Computed values

Formula & Theory & Surface energy [J/m²] \\
\hline
(211)-oriented triclinic CaSi$_2$O$_5$ surface & DFT (r2SCAN) & 0.77 \\